First-principles data

PbFe4SbO8 (space group #1) by r²SCAN → volume 13.4 Å³/atom
K2TeI6 (space group Fm-3m) by r²SCAN+rVV10 → volume 42.7 Å³/atom
Rb3TlLa2O4 (space group #166), NM calculation by r²SCAN → volume 23.6 Å³/atom
Na3Cu3Mn2O10 (space group #8) by r²SCAN+U → volume 11.2 Å³/atom